- quartz (silica) [P3221], Cd on the Si site, charge +2, spin 2, about C2 symmetry, nucleus: O with 1 Si at 1.68 Å and 1 Cd at 2.13 Å, with the most spin, mean of 4 alike: r2SCAN on HSE06 geometries (remark: a lower, rearranged state exists; the ground state is unsure; in a test radical the isotropic part was over 25% off the all-electron value) isotropic ¹⁷O hyperfine coupling a -23.5 MHz, axial ¹⁷O hyperfine coupling b (A∥ = a + 2b) -29.6 MHz
- reaction Ti(N(CH3)2)4* → Ti(N(CH3)2)3* + N(CH3)2* on Si-terminated C54-TiSi2(111) precovered with 8.8 Si per nm², 1.82 nm² of surface per periodic cell: r2SCAN+rVV10//rev-vdW-DF2 (remark: the same calculation in rev-vdW-DF2 missed its lab check on clean surfaces' barriers; the barrier may be far too high, as the path may not begin at the reactant's lowest pose; the search may have missed a lower arrangement of the layer) activation barrier from the adsorbed reactant 0.67 eV, energy of the transition state relative to the gas-phase reactant -1.22 eV
- substitutional Cl at the O site in amorphous In2O3, average over sites: DFT-HSE06 (remark: a learned potential made the glass; not checked against measurements; a lower hop is often missed; one hop doesn't show how mobile it is) lowest single-hop barrier (charge +1, Cl moves to another place) 1.11 eV
- a free-standing (001) film of 6 cation layers cut from antipolar orthorhombic (Pbca) HfO2, indexed on a 10.0 × 5.2 × 5.0 Å cell, bare, doped with 2 La for Hf and 1 O vacancy per 52 Å² cell, dopants in the second cation layer: PBEsol on r2SCAN+rVV10 geometries (remark: not checked against measurements; includes a lasting rearrangement of the host) solution energy (taking up hexagonal La2O3 and giving off monoclinic HfO2) 0.203 eV per La, change on doping in the vacuum-level step (face near the dopants minus far face) -0.49 eV
- monoclinic zirconia [P21/c], Au on the Zr site, charge +2, spin 1/2, about C1 symmetry, nucleus: O with 4 Zr at 2.16 to 2.28 Å, 2.54 Å from the atom with the most spin: r2SCAN on HSE06 geometries quadrupole coupling eQVzz/h of ¹⁷O -0.61 MHz, net spin on the atom (in its Voronoi cell) 0.034 electrons
- hydroxylated monoclinic HfO2(-111), with 2.3 terminal OH and 2.3 bridging OH per nm², band of the symmetric C-H stretch of CH3 bonded to S (one mode per cell) at the reacting site after the step OH* + MeSO3H → O3SMe* + H2O, 1.3 nm² cell: DFT-PBEsol (remark: the product may have lower forms) mean length of the stretching bonds 1.100 Å
- reaction Ir(MeCp)(chd)* → Ir(chd)* + (MeCp)* on Ir(211) precovered with 7.7 CO per nm², 1.82 nm² cell, chd: 1,3-cyclohexadiene: rev-vdW-DF2 (remark: this method missed its lab check on clean surfaces' barriers; an adsorbate's ring lies on the surface, and has nearly left its metal) activation barrier from the adsorbed reactant 0.16 eV
- platinum dialuminide (PtAl2) [Fm-3m], solute Re atoms, rich limits from the elemental reference phases or the onset of spontaneous vacancy formation, neglecting secondary compound phases: RPBE on r2SCAN geometries (remark: the same calculation in r2SCAN missed its lab check; this route is in doubt) equilibrium activation energy of diffusion by Al vacancies, from its most stable site (Pt-rich) 2.42 eV, equilibrium activation energy of diffusion by Al vacancies, from its most stable site (Al-rich) 5.71 eV
- Al3 Ru2 [I4/mmm], migration of the He interstitial, [001] direction, where diffusivity is lowest: PBEsol + harmonic transition-state theory on rescaled r2SCAN geometries and vibrations (remark: not checked against measurements; most of the impurity would be trapped at vacancies, so a measured diffusivity would be lower; reaching this path from the most stable site may cost more) log10 of the diffusivity in m²/s (100 °C) -20.5, log10 of the diffusivity in m²/s (400 °C) -13.9, log10 of the diffusivity in m²/s (800 °C) -10.9, activation energy of diffusion (Arrhenius slope at 400 °C) 1.09 eV, log10 of the diffusion prefactor D0 in m²/s (400 °C) -5.7
- reaction MoH2Cp2* → MoH2(cyclo[CCHCHCHCH])(Cp)* + H* on Mo(321) precovered with 10.8 O per nm², 1.67 nm² of surface per periodic cell: harmonic transition-state theory on r2SCAN+rVV10//rev-vdW-DF2 (remark: the same calculation in rev-vdW-DF2 missed its lab check on clean surfaces' barriers; an adsorbate's ring lies on the surface, and has nearly left its metal; an adsorbed state may be short-lived; it may split as it lands; the barrier may be too low, as DFT didn't follow the whole path; the path may rise further; only an estimate, as no saddle converged; may be too fast, as any rise to the separated fragments isn't counted) log10 of the forward rate constant in s⁻¹ (200 °C) 8.0, log10 of the forward rate constant in s⁻¹ (300 °C) 8.8, log10 of the forward rate constant in s⁻¹ (400 °C) 9.4
- surface reaction CH2C(CH)NH* → CH2C(CH)N* + H* over θ-CuAl2(101) (Al/Cu termination): rev-vdW-DF2 (remark: this method missed its lab check; a pose that displaces a surface atom is lower) activation barrier from the adsorbed reactant 1.06 eV
- N dangling bond (backed by two Si and one Ga) near the interface of Si3N4 on the polar faces of Al0.25Ga0.75N, 1.3 Å into amorphous Si3N4 from interface 1 (metal-polar Al0.25Ga0.75N(0001)/Si3N4): TASK (remark: one site in one model; the carrier is trapped on other atoms nearby; involves a charge at which the stack's own anions bond to each other; the same calculation in HSE06 missed its lab check) effective correlation energy U (charge 0) 0.11 eV
- hydrolysis of the Ga-O bond of Ga(OH)2(H2O)-OSi(OH)3 under acidic conditions with H3O⁺ in aqueous solution (cluster model of a silicate of Ga), reactants plus 3 explicit H2O, etchant conc. 1 M, hydrolysis route: ωB97M-V/C-PCM//B3LYP-D4 (remark: this method missed its lab check; the metal has fewer neighbors than in many solids, so may react far more easily than its film; the metal may hold too few waters; ωB97M-V's barriers on metals are below measured ones; forms with a further bridge, which can be much lower, were left out) Gibbs energy barrier at 25 °C (largest rise from the reactants or any minimum reached first) 43.8 kJ/mol, log10 of the Eyring rate per bond in s⁻¹ (25 °C, 1 mol/L of etchant) 5.1
- amorphous In-Zn oxide (In:Zn = 1:3), O atom (bonded to 4 Zn; 3.86 Å from the defect) at an O vacancy holding one H (charge -1; as H on metal; the missing O was bonded to 1 In and 3 Zn; nearest metals Zn at 1.3 Å, In at 2.0 Å, Zn at 2.1 Å, Zn at 2.3 Å and Zn at 3.1 Å): DFT-r2SCAN (remark: not checked against measurements; a learned potential made the glass; it may ionize in a larger cell; metals trap two of the electrons, and in HSE06 such forms are almost never as stable as charge +1; without the cell's charged background, about 0.2 eV higher per unit of positive charge; with the core hole its sign may differ) initial-state O 1s binding-energy shift (relative to its element's mean in the defect-free film) -0.18 eV, initial-state O 1s binding-energy shift (relative to the same atom without the defect) -0.08 eV
- Sr4Ti3O10 in the Ruddlesden-Popper structure with 1 substitutional Ca on the Sr sublattice per 2-formula-unit cell, zero stress, P1, axes of the ideal RP cell with a ≤ b: DFT (LDA) (remark: not checked against measurements; the cell is polar, so this may be a frozen ferroelectric's response; includes local shifts around the defects) ionic polarization from formal charges 3.7 μC/cm²
- niobium carbide (NbC) [Fm-3m], vacancy-mediated Sn diffusion, Nb-site substitutional–vacancy pair, vacancy also on the Nb site: DFT-r2SCAN Bader charge of Sn (in the lowest state) 1.77 e, magnetic moment of Sn (in the lowest state) 0 μB, relaxation volume (in the lowest state) 0.9 Å³, shortest Sn-C distance (in the lowest state) 2.22 Å
- the aqueous oxidation of the Si-Si bond of SiF3-Si(GeH3)3 (a cluster model of SiGe) by peracetic acid, 3 further explicit waters, etchant at 1 mol/L, multistep oxidation: PBE0-D3(BJ)/SMD//B3LYP-D4 (remark: this method missed its lab check; the change with temperature is unreliable) log10 of the Eyring rate per bond in s⁻¹ (80 °C, 1 mol/L of etchant) 5.0
- bare Rh(111), surface Rh atom (bonded to H and 9 Rh; 0.1 Å above the adsorbate-free surface's top heavy atom; one of 2 alike) beside the adsorbed product of the step C5H5* → C5H4* + H* (earlier: Cp is adsorbed alone), coverage 1.01 per nm²: r2SCAN+rVV10 (remark: the product may have lower forms) bond length Rh-H 1.88 Å, shortest bond length Rh-Rh 2.64 Å, longest bond length Rh-Rh 2.74 Å
- HI* dissociation to H* + I* on I-precovered (6.4 nm⁻²) Al-terminated Al3Ti(110), 1.4 nm² of surface per periodic cell: harmonic transition-state theory on rev-vdW-DF2 (remark: this method missed its lab check on clean surfaces' barriers; the layer has a lower arrangement that the search missed; may be too fast, as any rise to the separated fragments isn't counted) log10 of the forward rate constant in s⁻¹ (200 °C) 5.9, log10 of the forward rate constant in s⁻¹ (300 °C) 7.0, log10 of the forward rate constant in s⁻¹ (400 °C) 7.8, log10 of the reaction probability per collision from the gas (300 °C, if the layer doesn't block it) -5.5
- hydroxylated α-Al2O3(1-102) (4.1 terminal OH/nm², 4.1 bridging OH/nm²), O atom (bonded to H and C, and to Al of the surface; accepting an H bond from O, donating an H bond to O) of intact adsorbed MeOH, surface coverage 0.82 nm⁻²: PBEsol ΔSCF on r2SCAN+rVV10 geometries core-level O 1s binding energy (from the vacuum level of the adsorbate-free surface, calibrated to one measured line) 538.51 eV, core-level O 1s binding-energy shift (relative to the substrate's own line) 2.65 eV
- beta-gallium oxide, complex formed by Li on the Ga site and Si on the Ga site, charge 0, at a 4-fold site of Ga, C1 symmetry, local vibrational mode: the 3rd highest of 3, mainly a stretch of O-Si: HSE06 at r2SCAN's lattice (remark: its lab check passed, but had no case like this; may lie within the host's longitudinal optical band) harmonic wavenumber 852 cm-1
- the aqueous reaction H2O + Si(OH)(GeH3)2(SiH3) → Si(OH)2(GeH3)(SiH3) + GeH4, undissociated molecules at 1 mol/L in pure water, no explicit solvent: PBE0-D3(BJ)/SMD//B3LYP-D4 (remark: checked against only a few measurements) Gibbs energy of reaction at 25 °C -67.0 kJ/mol
- a-GeS2, one Ne atom, static geometry at the minimum-energy site of one simulation cell, centre 3.13 Å from the closest atom of the guest-free glass, closest contact Ne···S = 3.15 Å: r2SCAN+rVV10 (remark: a learned potential made the glass) harmonic wavenumber of the guest with the glass held still (highest mode) 80 cm-1, harmonic wavenumber of the guest with the glass held still (2nd highest mode) 60 cm-1, harmonic wavenumber of the guest with the glass held still (3rd highest mode) 50 cm-1
- bilayer of GaSe-type GaInSe2 (Se-Ga-In-Se from the bottom) on SnSe2 sliding from AbC AccA to AbC BaaB stacking, stacking listed bottom to top, anions in uppercase, layers strained to a common in-plane lattice constant: rev-vdW-DF2 (remark: not checked against measurements) lattice constant 3.871 Å, change in the electrostatic potential step (vacuum above minus below) -98.2 mV, switchable 2D polarization (half the magnitude of the change in the vertical dipole per area) 0.435 pC/m